Within WC, tetragonal Ti3WCN3 (P4/mmm) (remark: doubtful: it includes the strain energy of another functional's geometry) is found to have a ΔEf of -1.5 eV per atom.

tetragonal HfSe2 (I-42d) was studied in DD-r2SCANH, where its calculated energy gap equals 3.2 eV. In the lab, HfSe2 (phase not stated) shows a band gap of 1.13 eV (indirect, bulk).

monoclinic Zn4S3Se (Cm) was studied in PBEsol, where its lowest ω_opt(Γ) (< 0 if imaginary) equals 61.07 cm^-1, its mean high-frequency relative permittivity equals 6.317 and its n∞ (orientational average) equals 2.513.

Within SG4, Al3N2As (I-4m2) (on the lattice of Ga3N2As) is found to have a density of electronic states g(E) within roughly 0.2 eV on either side of the Fermi level of 0.156 states/eV per atom.

Ti2Cr (Cmcm) was studied in LDA, where its density of electronic states g(E) within roughly 0.2 eV on either side of the Fermi level equals 1.424 states/eV per atom.

rhombohedral Y2Ru3Pt (R-3m) was studied in r2SCAN, where its V/N equals 18 Å^3/atom.

rhombohedral HgMg3Te3Se (R3m) was studied in PBEsol, where its ΔEf equals -0.7 eV per atom.

trigonal TiMo5Al2C4 (P3m1) was studied in PBEsol, where its V/N equals 12 Å^3/atom.

wurtzite InSb (P6_3mc) (+1.5% uniaxial strain along [0001]) was studied in PET-OMat-S (machine-learned potential), where its E(ε) − E(0) equals 1.752 meV/atom and its stress along the uniaxial loading direction (positive for tension) equals 1.005 GPa.

Within PBEsol, MnPd5 (Cmmm) is found to have a density of electronic states g(E) within roughly 0.2 eV on either side of the Fermi level of 1.158 states/eV per atom, an electron spin polarization in an energy window around EF of 13.12 %, a Hill shear modulus of 66.60 GPa, a Young's modulus E in the Hill approximation of 178.7 GPa, a maximum site-projected spin moment of 3.906 μ_B and a Poisson's ratio (Voigt–Reuss–Hill average) of 0.341.

A15 Ti3Pd was studied in HSE06, where its density of electronic states g(E) within roughly 0.4 eV on either side of the Fermi level equals 0.871 states/eV per atom and its maximum phonon frequency at Γ (simulation cell) equals 285.4 cm^-1.

tetragonal Ta2W2Cu (I4/mmm) was studied in MACE-MPA-0 (machine-learned potential), where its lowest ω_opt(Γ) (< 0 if imaginary) equals 75.47 cm^-1.

Within PBEsol, rhombohedral HgBe3S3Se (R3m) (+1% uniaxial strain along [11-20]) is found to have a lowest ω_opt(Γ) (< 0 if imaginary) of 36.12 cm^-1.

tetragonal CaLa2Zn (P4/mmm) (-1.6% biaxial strain in the (100) plane) was studied in PBEsol+D3(BJ) (remark: doubtful), where its average electron speed at the Fermi level equals 2.760 10⁵ m/s.

Within PET-OMat-S (machine-learned potential), YCoIrGe2 (I-4m2) (remark: without LO-TO splitting) is found to have a highest phonon wavenumber at q = 0 (without LO–TO splitting) of 279 cm^-1.

trigonal Pb2Hg2Se3Te (P3m1) was studied in LDA, where its V/N equals 33 Å^3/atom.

trigonal KIrS2 (P-3m1) (on the lattice of KIrSe2) was studied in HSE06, where its calculated energy gap equals 2.2 eV.

orthorhombic SrPbHf2O6 (Imm2) was studied in HSE06, where its calculated smallest valence-to-conduction band gap at the same k-point equals 4.822 eV.

Within HSE06, orthorhombic InGa5NPBi4 (Pmm2) (on the lattice of InGa5NPSb4) is found to have a density of electronic states g(E) within roughly 0.4 eV on either side of the Fermi level of 0.073 states/eV per atom.

AgSn2Te3 (Immm) (+3% uniaxial strain along [010]) was studied in HSE06, where its density of electronic states g(E) within roughly 0.2 eV on either side of the Fermi level equals 0.357 states/eV per atom, its E(ε) − E(0) equals 6.273 meV/atom and its stress along the uniaxial loading direction (positive for tension) equals 2.250 GPa.

Within HSE06, Ir2Mg3 (P-3m1) is found to have a V/N of 18 Å^3/atom.

Within HSE06, tetragonal Ba4AuZn (P4/mmm) is found to have a calculated energy gap of 0.0 eV.

Within r2SCAN, tetragonal MnPbAl2 (I4/mmm) (on the lattice of MnGaAl2) is found to have a magnetization M of 0.7 μB/atom.

fluorite-type NiSi2 (-0.75% biaxial strain in the (110) plane) was studied in HSE06, where its calculated energy gap equals 0.0 eV.